An O atom (bonded to 2 Ga and 1 Zn; 2.77 Å from the defect) at interstitial H (charge +1; as a hydroxyl; nearest metals Zn at 2.3 Å, Ga at 2.4 Å, Zn at 2.5 Å, Ga at 2.7 Å and Ga at 3.2 Å) in amorphous Ga-Zn oxide (Ga:Zn = 2:1) was studied in HSE06 on r2SCAN geometries (remark: such values missed their lab check; a learned potential made the glass; includes a lasting rearrangement of the glass), where its C_Q (e²qQ/h) of ¹⁷O equals 5.69 MHz.
An O atom (bonded to 3 Ga; 3.15 Å from the defect) (the higher in coupling of 2 such) at an O vacancy holding two H (charge +2; as one H on metal and a hydroxyl; the missing O was bonded to 3 Ga; nearest metals Ga at 1.7 Å, Ga at 2.1 Å, Ga at 2.9 Å, Ga at 3.3 Å and Ga at 3.4 Å) in amorphous Ga2O3 was studied in r²SCAN (remark: such values missed their lab check; a learned potential made the glass), where its C_Q (e²qQ/h) of ¹⁷O equals 5.85 MHz and its quadrupolar asymmetry equals 0.17.
An O atom (neighbours Zn at 2.00 Å (which has 4 O), Zn at 2.06 Å (5 O), Zn at 2.06 Å (4 O), In at 2.14 Å (5 O); 3.92 Å from the defect) at an O vacancy holding one H (charge +1; as H on metal; the missing O was bonded to 1 In and 2 Zn; nearest metals Zn at 1.9 Å, Zn at 2.0 Å, In at 2.3 Å, Zn at 2.8 Å and Zn at 3.1 Å) in amorphous indium gallium zinc oxide with an atomic ratio of In:Ga:Zn = 5:1:6 was studied in r²SCAN (remark: such values missed their lab check; a learned potential made the glass; includes a lasting rearrangement of the glass), where its C_Q (e²qQ/h) of ¹⁷O equals 3.71 MHz and its quadrupolar asymmetry equals 0.79.
Within r²SCAN, an O atom (bonded to 2 In and 1 Zn at 1.99 to 2.05 Å) in amorphous indium gallium zinc oxide with an atomic ratio of In:Ga:Zn = 2:3:1 (no defects, quench #4) (remark: such values missed their lab check; a learned potential made the glass) is found to have a C_Q (e²qQ/h) of ¹⁷O of 5.89 MHz and a quadrupolar asymmetry of 0.37.